Computed values

Formula & Symmetry & Case & Method & Average nearest-neighbour interatomic distance [Å] & Geometric slab thickness excluding atomic radii [Å] & Shortest interatomic distance [Å] \\
\hline
Mn2Ni4Zn3 & C2/m, No. 12 & (001) face, 7.4 Å film & GGA-PBEsol & 2.430 & 6.350 & 2.404 \\